Pd1 Ta1 Zn2 (110) (#123), 8.1 Å thick layer by r2SCAN → WF 4.50 eV
AsSeCl (P63mc), sheet, 1 layer by r2SCAN+D3(BJ) → mean NN distance 2.623 angstrom, vertical height h between the lowest and highest atoms 3.087 angstrom, cell length a 3.707 angstrom